First-principles data

Task: estimate the r2SCAN meta-GGA result for the Fe₂Mn₂N(100) surface [P4/mmm, No. 123].
Answer: surface energy 1.63 J/m2

Task: estimate the r2SCAN meta-GGA result for BaB₄O₇ [C2, No. 5].
Answer: bulk modulus 177 GPa, shear modulus 129 GPa and Young's modulus 312 GPa

Task: estimate the r2SCAN+rVV10 result for LuCoGeH2 [P-6m2].
Answer: energy of formation -0.50 eV/atom

Q: What does r2SCAN+U give for AlCoF₆ [P1̄, No. 2]?
A: The energy of formation is -2.99 eV/atom.